First-principles data

crystal & space group & experimental value & method & result \\
\hline
tetragonal SiS$_{2}$ & P4$_{2}$/nmc & SiS2 (Ibam): density 2020 kg/m³ (298 K) & HSE06 hybrid DFT & calculated least direct gap 3.23 eV; density 2.11 g/cm³; energy above competing phases 98 meV/atom \\
Rb$_{2}$KAg$_{9}$Au$_{6}$ & P6/mmm, #191 & - & r2SCAN meta-GGA & density 9.83 g/cm³; energy above competing phases 46 meV/atom; states at Fermi level 0.20 per eV per atom \\
zircon-type ScPO$_{4}$ & I4$_{1}$/amd & density 3.71 g/cm³ (pretulite, calculated from X-ray cell) & HSE06 hybrid DFT & calculated least direct gap 6.99 eV; density 3.69 g/cm³; energy above competing phases -117 meV/atom \\
K2Cd3Te4 & Pnma & K2Cd3Te4 (phase not stated): band gap 2.26 eV & HSE06 hybrid DFT & calculated band gap 2.4 eV \\